Computed values

formula & method & remark & calculated Tauc optical gap [eV] \\
\hline
glassy Ge$_{11}$Sb$_{12}$Te$_{77}$ & r2SCAN with HSE06's shift & a learned potential made the glass; this method failed a lab check: Tauc gap, between like materials & 0.535 \\